First-principles data

Crystal & Space group & Case & Theory & Remark & E − E(Cm order, 25% unlike pairs) [meV/atom] \\
\hline
monoclinic Sn$_{3}$Ge$_{5}$S$_{8}$ & Cm, no. 8 & Cm order with 12% unlike pairs & r2SCAN & doubtful: it includes the strain energy of another functional's geometry & -2.685 \\